Calculated properties

[LDA+SOC] fcc cobalt metal: calculated VBM–CBM gap = 0.00 eV; vs experimental value: band gap 0 eV (A1, metallic, no gap)
[DFT-PBE] La2TiScO6 in P4/mmm, no. 123: cell volume per atom = 13.0 A^3/atom
[DFT-PBEsol] TaRuRhCo in Pmmm, no. 47, +3% uniaxial strain along [010] (remark: without LO-TO splitting): highest Γ-point phonon frequency = 226 1/cm
[DFT-PBE] RuNbO4 in Cmmm, no. 65: density of states within about 0.2 eV of the Fermi energy = 0.639 states/eV per atom
[rev-vdW-DF2] HfZrTiN3 in Imm2, no. 44, -1.5% biaxial strain in the (001) plane: density of states within about 0.2 eV of the Fermi energy = 0.378 states/eV per atom, strain energy per atom = 8.277 meV/atom, average in-plane stress (tensile positive) = -8.177 GPa
[PW91] Cd3STe2 in I-4m2: cell volume per atom = 32.5 A^3/atom
[DFT-PBEsol] InCuNiSn in Pmm2, no. 25: density = 8.725 g/cc, nearest-neighbor distance averaged over all atoms = 2.601 Å, lattice parameter a = 3.866 Å, lattice parameter b = 5.668 Å, c-axis lattice parameter = 6.179 Å, average distance from the In site to its 12 nearest neighbors = 3.000 Å
[DFT-PBEsol] BiScO3 in Pm-3m: calculated direct gap E_g,dir = 0.978 eV
[DFT-PBEsol] MgCoO2 in Pmc21, no. 26, -2.25% biaxial strain in the (001) plane: magnetic moment per atom = 0.00 μ_B/atom
[mBJ] Ba2ZrHfO6 in Fm-3m, no. 225 (remark: doubtful): harmonic average of the effective mass of holes over crystal directions = 1.481 m_0
[DFT-PBE] Hf5NbN6 in P-3m1, no. 164, -1% biaxial strain in the (0001) plane: density of states within about 0.4 eV of the Fermi energy = 0.320 states/eV per atom, strain energy per atom = 3.634 meV/atom, average in-plane stress (tensile positive) = -4.753 GPa
[PET-MAD-S 1.6 (machine-learned potential)] ZrSiC2 in P3m1, no. 156, +3% uniaxial strain along [1-100]: strain energy per atom = 9.438 meV/atom, uniaxial stress σ (positive in tension) = 7.379 GPa